crystal	case	theory	remark	result
a-InGaZnO₄ cooled at a rate of 3 × 10¹² K/s	O atom (neighbours Ga at 1.97 Å (which has 5 O), Zn at 2.01 Å (4 O), Zn at 2.09 Å (4 O), In at 2.25 Å (5 O); 2.48 Å from the defect) at an O vacancy holding one H (charge +1; as H on metal; the missing O was bonded to 1 In, 1 Ga and 2 Zn; nearest metals Zn at 1.7 Å, Zn at 1.8 Å, Ga at 2.1 Å, In at 3.0 Å and Zn at 3.2 Å)	r2SCAN ΔSCF	not checked against measurements; a learned potential made the glass; includes a lasting rearrangement of the glass; without the cell's charged background, about 0.2 eV higher per unit of positive charge	core-level O 1s binding-energy shift (relative to its element's mean in the defect-free film) 0.01 eV
bare Cu(111)	O atom (bonded to Ru) of intact adsorbed RuO4, coverage 1.14 per nm²	PBEsol ΔSCF on r2SCAN+rVV10 geometries	not checked against measurements; a charge-transfer final state, so the main line may lie higher	core-level O 1s binding-energy shift (relative to O bonded to Ru in gaseous RuO4, after adding the adsorbate-free surface's work function) -4.67 eV